Calculated properties

PBEsol gives beta-cesium trichlorochromate(II) (remark: not the ground state) a largest single-site spin moment (m$_{max}$) of 3.598 μB. In the lab, CsCrCl3 (phase not stated) shows an ordered moment of 3.2 μB (for Cr, neutron diffraction). PBE+U gives CuZnO$_2$ (P-6m2) (remark: doubtful) a largest single-site spin moment (m$_{max}$) of 0.002 μB.